Calculated properties

| crystal | symmetry | system | method | result |
|---|---|---|---|---|
| Nb$_{7}$Co$_{6}$ | R$\bar{3}$m | - | r²SCAN | length of lattice vector a 4.952 Å; unit-cell parameter c 25.84 Å; mass density 9.110 g/cm^3; mean nearest-neighbor separation 2.529 Å; minimum first-shell coordination distance d$_{min}$ of Nb 2.500 Å; longest Nb bond length in the first coordination shell 3.145 Å |
| Pt2AuSn4 | R-3m | - | r²SCAN | length of lattice vector a 4.401 Å; unit-cell parameter c 27.67 Å; mass density 11.40 g/cm^3; mean nearest-neighbor separation 2.753 Å; minimum first-shell coordination distance d$_{min}$ of Sn 2.699 Å; longest Sn bond length in the first coordination shell 2.932 Å |
| SnGe$_{4}$S$_{2}$Te$_{3}$ | I4mm | - | r²SCAN | length of lattice vector a 4.170 Å; unit-cell parameter c 30.14 Å; mass density 5.426 g/cm^3; mean nearest-neighbor separation 2.653 Å |
| La4CuO7 | C2/m | at 5 GPa | r²SCAN | length of lattice vector a 13.24 Å; length of lattice vector b 4.013 Å; unit-cell parameter c 9.045 Å; mass density 6.936 g/cm^3; mean nearest-neighbor separation 2.180 Å; minimum first-shell coordination distance d$_{min}$ of La 2.260 Å |
| Si$_{13}$C | Imm2 | 5 GPa | r²SCAN | length of lattice vector a 3.672 Å; length of lattice vector b 25.96 Å; unit-cell parameter c 5.194 Å; mass density 2.530 g/cm^3; mean nearest-neighbor separation 2.195 Å; minimum first-shell coordination distance d$_{min}$ of Si 1.908 Å |
| W$_{3}$MoO$_{12}$ | Pmm2 | - | r²SCAN | length of lattice vector a 5.311 Å; length of lattice vector b 10.62 Å; unit-cell parameter c 3.979 Å; mass density 6.208 g/cm^3; mean nearest-neighbor separation 1.820 Å; minimum first-shell coordination distance d$_{min}$ of W 1.754 Å |
| Zr$_{4}$Co$_{3}$NiSi$_{4}$ | I$\bar{4}$2m | +1.5% (001) biaxial strain | GGA-PBEsol | length of lattice vector a 5.843 Å; unit-cell parameter c 11.38 Å; mass density 6.093 g/cm^3; mean nearest-neighbor separation 2.499 Å; minimum first-shell coordination distance d$_{min}$ of Co 2.494 Å; longest Co bond length in the first coordination shell 2.511 Å |
| ScBiO$_{3}$ | Cc | - | GGA-PBEsol | length of lattice vector a 9.835 Å; length of lattice vector b 5.783 Å; unit-cell parameter c 10.02 Å; mass density 7.422 g/cm^3; mean nearest-neighbor separation 2.107 Å; lattice angle β of the conventional cell 108.5 degrees |